We ran HSE06+rVV10 on r2SCAN+rVV10 geometries on single W atom on free-standing monolayer 1H-MoS₂ with a V_MoS3 vacancy complex (one Mo and three neighbouring S, cut from the upper face) (remark: not checked against measurements; leaving the opening costs more) and found that its activation energy for passing through the sheet from above, starting from the landing site is 0.19 eV and its through-sheet diffusion barrier from below, starting at the landing site is 0.59 eV.
We ran B2GP-PLYP-D3(BJ)//ωB97X-D3(BJ) on BF(OH₂)⁺ formation from gas-phase BF₂(OH₂) (e⁻ + BF₂(OH₂) → BF(OH₂)⁺ + F + 2e⁻) (remark: not checked against measurements) and found that its thermodynamic energy threshold E_thr at 0 K is 12.93 eV.
When an O atom (bonded to 3 In and 1 Zn; 3.50 Å from the defect) at an O vacancy holding two H (charge +2; as one H on metal and a hydroxyl; the missing O was bonded to 2 In and 1 Ga; nearest metals Ga at 1.9 Å, In at 2.0 Å, In at 2.3 Å, Ga at 3.3 Å and Zn at 3.6 Å) in amorphous InGaZnO₄ quenched at 3 K/ps is calculated with LAK on r2SCAN geometries (remark: such values missed their lab check; a learned potential made the glass; the sign means little, as η is near 1), the ¹⁷O QCC (C_Q) is 2.49 MHz.
We ran r2SCAN with HSE06 band edges on Se on O's site in ZrO2 in P42/nmc (with the pure elements as reservoirs) (remark: not checked against measurements) and found that its formation energy ΔEf with the Fermi level at the center of the bandgap is 7.13 eV and its most stable charge state with the Fermi level at midgap is 0.00 e.
We ran r2SCAN on BaSb₂ in P2₁/m (DFT-r2SCAN optimised structure, b0 < a0 < c0) (remark: without dispersion, so weakly bound layers or chains may lie too far apart; its Fermi surface is small, so slight doping could change this greatly) and found that its ρλ product (constant mean free path, from the direction-averaged conductivity) is 282 ×10⁻¹⁶ Ω m².
When the complex formed by a substitutional B dopant and Fe in an interstitial position in Si (charge 0, spin 3/2, about C3v symmetry, nucleus: B with 4 Si at 2.07 to 2.13 Å and 1 Fe at 2.26 Å, part of the defect, 2.26 Å from the atom with the most spin) is calculated with HSE06 (remark: in a test radical the isotropic part was over 25% off the all-electron value), the A(¹¹B) principal value (smallest in magnitude) is -3.01 MHz, the middle ¹¹B hyperfine tensor eigenvalue (ordered by magnitude) is -5.97 MHz, the largest-magnitude principal value of A(¹¹B) is -5.97 MHz and the core contribution to A_iso(¹¹B) is -0.69 MHz.
We ran r2SCAN+rVV10 on Pca2₁ Hf₀.₅Zr₀.₅O₂ with 3.12% Sr on cation sites, compensated by vacancies on 1.56% of O sites ((001) film, +3% biaxial strain, Zr₁₆Hf₁₅SrO₆₃ SQS cell, single domain, axis 1 = long axis, axis 3 ∥ P (fluorite reference)) (remark: not checked against measurements) and found that its stiffness matrix element C44 is 77 GPa, its stiffness matrix element C55 is 43 GPa and its stiffness matrix element C66 is 82 GPa.
We ran r2SCAN+rVV10 on rearranged OH-terminated amorphous Al₂O₃ with 1.8 OH/nm² replaced by F (lateral cell area of 1.11 nm²) (remark: one patch of a glass that a learned potential made) and found that its mean Bader charge before modification of surface Al bonded to 1 F of the added atoms is 2.58 e, its post-modification mean Bader charge of surface Al bound to 1 added F is 2.59 e, its dbb(Al–O), mean over intact back bonds, before modification, surface Al bonded to 1 added F is 1.795 angstrom and its mean bond distance from surface Al carrying 1 added F to its back-bonded O neighbors, intact bonds, after modification is 1.791 angstrom.